DFT results

## La6Bi2Te3Se (space group C2/m)
r²SCAN+rVV10 results
DOS(E_F): 0.43 per eV per atom

## CuInHfTe₃ (space group Cmcm)
HSE results
calculated E_g^dir: 0.45 eV
calculated electronic band gap E_g with SOC included: 0.26 eV
calculated E_g^dir (with SOC): 0.26 eV

## CoRh₂IrO₈ (space group P2/m)
r²SCAN+U results
stiffness coefficient c46: -13.6 GPa

## PdAuGa (space group P-62m)
r²SCAN results
number of 4p electrons per gallium atom in filled states: 2.3
occupied Ga 4p band center relative to the Fermi level: -4.10 eV

## CsRb₂Ag₃Sb₂ (space group R-3m)
r²SCAN+rVV10 results
energy offset between the first and second valence bands: 0.17 eV

## Mg5NiPd6 (space group Immm)
r²SCAN results
net magnetic moment μ: 0.1 μB per atom

## V₄Cr₃Co (space group Pmmm)
r²SCAN results
average Bader volume of V: 11.0 Å^3
average Bader volume of Cr: 13.5 Å^3
average Bader volume of Co: 15.1 Å^3

## VFeRuZn (space group F-43m)
r²SCAN results
distance between the nearest iron and zinc atoms: 2.55 Å
distance between the nearest vanadium and iron atoms: 2.55 Å
distance between the nearest vanadium and ruthenium atoms: 2.55 Å

## TaCoZn (space group Cmcm)
r²SCAN results
average volume per atom: 14 Å3/atom

## ZnCoF₄ (space group P2₁/c)
r²SCAN+U results
m*_h,∥c: 12 mₑ
hole effective mass along [010]: 12 mₑ

## Au₆ZnAl₂ (space group Fmmm)
r²SCAN results
imaginary part of the dielectric constant due to interband transitions at 0.5 eV: 29
imaginary part of the dielectric constant due to interband transitions at 0.75 eV: 38
imaginary part of the dielectric constant due to interband transitions at 1 eV: 32
imaginary part of the dielectric constant due to interband transitions at 1.25 eV: 25
imaginary part of the dielectric constant due to interband transitions at 1.5 eV: 21
imaginary part of the dielectric constant due to interband transitions at 2 eV: 12

## Y₂CuFeO₆ (space group P2₁/c)
r²SCAN+U results
average Bader volume of Y: 11.9 Å^3
average Bader volume of Cu: 8.5 Å^3
average Bader volume of Fe: 6.8 Å^3
average Bader volume of O: 12.0 Å^3

## Ca2AuGa3 (space group Fmmm)
r²SCAN results
unscreened plasma energy of the conduction electrons: 4.90 eV
minimum unscreened plasma energy over polarizations: 4.20 eV
lowest plasmon frequency: 12.44 eV
localized surface plasmon resonance quality factor −ε_1/ε_2 at 633 nm: 0.11
solar absorptance at zero transmittance: 36 %
visible transmittance T_vis at a film thickness of 10 nm: 27 %

## Fe₂Sc₃B₂N₃ (space group I4/mmm)
r²SCAN results
electric field gradient V_zz at Fe: -0.15 ×10²¹ V/m²
(V_xx − V_yy)/V_zz at the Fe site: 0.00
electric field gradient V_zz at B: -1.18 ×10²¹ V/m²
(V_xx − V_yy)/V_zz at the B site: 0.00
modulus of the boron nuclear quadrupole coupling e²Qq/h: 1.16 MHz
highest NQR transition frequency for B: 0.581 MHz

## Hg3SbI3 (space group Pm)
r²SCAN + SOC results
spin splitting of the valence band: 9 meV
spin-splitting coefficient α_VB: 0.92 eV Å
spin-orbit-induced spin splitting in the conduction band: 25 meV
k-linear conduction-band spin-splitting coefficient: 0.89 eV Å

## KAuH₂F₈ (space group C2/m)
r²SCAN + SOC results
spin splitting of the valence band: 0.00 meV
spin-splitting coefficient α_VB: 0.00 eV Å
spin-orbit-induced spin splitting in the conduction band: 0.00 meV
k-linear conduction-band spin-splitting coefficient: 0.00 eV Å

## Au₅In₂Sn₂ (space group C2/m)
r²SCAN results
stiffness coefficient c46: 8.5 GPa

## CrMn6GaN2 (space group P4/mmm)
r²SCAN results
distance between the nearest manganese and nitrogen atoms: 1.94 Å
distance between the nearest manganese and gallium atoms: 2.79 Å
distance between the nearest chromium and manganese atoms: 2.81 Å

## Bi6FeTi4O18 (space group Fmm2)
r²SCAN+U shifted to the HSE06 gap results
calculated absorption edge offset above E_g: 1.43 eV
optical absorption edge at 10 μm⁻¹ (direct transitions only): 4.18 eV
589 nm absorption coefficient due to k-conserving transitions: 0.51 per μm
ideal PCE at 0.5 μm absorber thickness (direct transitions only): 6.7 %

## Ca3ZnSn2 (space group Pnma)
r²SCAN results
magnetisation μ_0M: 0.017 T
spin polarization ratio at the Fermi level: 52 %

## NiBiAs (space group Pmn21)
r²SCAN results
hyperbolic window width: 0.00 eV
mean ε2 over 800–2500 nm (interband only, no Drude term): 41

## K2SbB3O8 (space group P21/c)
r²SCAN results
stiffness coefficient c11: 195 GPa
stiffness coefficient c12: 17.7 GPa
stiffness coefficient c13: 34.4 GPa
stiffness coefficient c22: 111 GPa
stiffness coefficient c23: 29.5 GPa
stiffness coefficient c33: 88.0 GPa

## VPd₅Al (space group P4/mmm)
r²SCAN results
plasma energy: 3.72 eV
r.m.s. Fermi speed: 4.79 ×10⁵ m/s
bulk resistivity × electron mean free path: 17.5 ×10⁻¹⁶ Ω m²
ω_p,min: 2.31 eV
maximum Drude plasma frequency: 4.25 eV
resistivity–mean free path product along the best axis: 13.8 ×10⁻¹⁶ Ω m²

## FeSnF6 (space group P-1)
r²SCAN+U results
stiffness coefficient c45: -1.2 GPa
stiffness coefficient c46: -6.6 GPa
stiffness coefficient c56: -8.5 GPa

## CdSnGe2Cl8 (space group P-1)
HSE results
calculated band gap E_g: 3.3 eV

## La₂Pt₃InGe₄ (space group P-4m2)
r²SCAN results
ΔE_f: -0.9 eV atom⁻¹

## KAg₂AsO₄ (space group I-42m)
r²SCAN results
effective mass of conduction electrons within the a–b plane: 0.32 mₑ
electron effective mass along the c axis: 0.38 mₑ

## TiSn₉O₂₀ (space group C2/m)
r²SCAN results
average electron effective mass: 0.27 mₑ

## C₅H₈NO₄Tl (space group P2₁)
r²SCAN+rVV10 results
electron m* (∥ b): 0.90 mₑ
m_e*[100]: 1.1 mₑ

## CsRb₂CaF₅ (space group Immm)
r²SCAN shifted to the HSE06 gap results
long-wavelength refractive index: 1.45
clamped-ion dielectric permittivity ε(∞): 2.10
refractive index at a wavelength of 589 nm: 1.46
long-wavelength birefringence: 0.006
Δn at 589 nm: 0.006
V-number: 90

## CuNiS₂ (space group P-4m2)
r²SCAN results
plasma energy: 2.34 eV
r.m.s. Fermi speed: 2.31 ×10⁵ m/s
bulk resistivity × electron mean free path: 22.1 ×10⁻¹⁶ Ω m²
ω_p,min: 1.60 eV
maximum Drude plasma frequency: 2.63 eV
resistivity–mean free path product along the best axis: 17.8 ×10⁻¹⁶ Ω m²

## Sr₂CuRhO₆ (space group I4/m)
r²SCAN results
average volume per atom: 12 Å3/atom